First-principles data

Formula	Symmetry	Case	Method	Result
AlGeSe	R-3m	-	G0W0@r2SCAN (with r2SCAN's spin-orbit coupling added)	calculated minimum direct band gap (G0W0+SOC) 1.30 eV; calculated minimum direct gap minus fundamental gap from G0W0 with spin-orbit coupling 0.34 eV
Fe8Ga	R-3, #148	(3-2-12) face	r2SCAN	surface energy per unit area 2.50 J/m²
CdSiN2	Pna21, #33	-	HSE06	V/N 11.8 Å^3/atom
Bi4V2W2O17	P1, #1	-	r2SCAN+U	total magnetic moment per atom 0.00 μ_B/atom
Cs2Sc6Te9	P-62m, #189	-	r2SCAN+rVV10	total magnetic moment per atom 0.00 μ_B/atom
CsNbTe2	P63/mmc	(10-12) surface	r2SCAN	work function Φ 2.58 eV
In3Ir(BO3)4	P-1	-	r2SCAN	mass density 6.30 g/cm³; energy relative to competing phases 38 meV per atom; crystal binding energy relative to isolated atoms 5.76 eV/atom
FeCo2Al4	I4/mmm, #139	-	r2SCAN	majority-minus-minority spin polarisation of the current -47 %; smallest principal plasma frequency 2.81 eV; ωp (maximum over directions) 3.19 eV; ρλ figure of merit 25.6 10⁻¹⁶ Ω m²; ρ × λ (best axis) 23.2 10⁻¹⁶ Ω m²; highest ρλ among the transport axes 32.5 10⁻¹⁶ Ω m²
CaYAlTiO6	Pc	-	r2SCAN, of the electrons alone, at long wavelengths	refraction index 2.122; birefringence 0.026
Nb20WO53	P4/m, #83	-	r2SCAN	total magnetic moment per atom 0.00 μ_B/atom
Sr3MgCdSb2Te2	P2/m, #10	-	r2SCAN+rVV10	shear modulus μ 25 GPa; elastic modulus 62 GPa
AlSi2B4O5N4(OH)	P1	-	r2SCAN	shear modulus μ 51 GPa; elastic modulus 124 GPa